Simulation summary

formula	case	functional	remark	core-level C 1s binding-energy shift (relative to C bonded to 2 C in gaseous hexyne) [eV]	initial-state part of the C 1s shift (relative to C bonded to 2 C in gaseous hexyne) [eV]	final-state (screening) part of the C 1s shift (relative to C bonded to 2 C in gaseous hexyne) [eV]
amorphous SiO2 with 4.1 Si-CH3 groups/nm²	C atom (in C6H10; bonded to 2 C, and to Si of the surface) of reacted 3-hexyne (turned into C7H13 (with CH3 from the slab, on Si)), coverage 0.69 × 10¹⁴ cm⁻²	r²SCAN ΔSCF on r²SCAN+rVV10 geometries	not checked against measurements; one small patch, and a learned potential made the glass; other products may be lower	-1.24	0.07	-1.31